Simulation summary

| Compound | Case | Functional | Remark | Energy change on reactive adsorption of the gas-phase molecule (negative if exothermic) [eV] |
|---|---|---|---|---|
| AlCl3 adsorbed on GaN(10-10), with one OH on each top Ga and one H on each top N | coverage 1.01 per nm², reacted: split into AlOHCl2 (with OH from the surface, on O) and Cl (on Ga), 1 Al-Cl bond opened | r²SCAN+rVV10 | not checked against measurements; counts from the monomer, though the vapour can be largely dimers; other products may be lower | -2.65 |
| Sn(NMe2)4 adsorbed on α-quartz SiO2(0001) with 9.7 geminal silanols per nm² | coverage 0.70 per nm², reacted: SnC8H26N4 (with H2 from the surface, on O) | ωB97M-V//r²SCAN+rVV10 | the same calculation in r2SCAN+rVV10 missed its lab check; other products may be lower | -1.87 |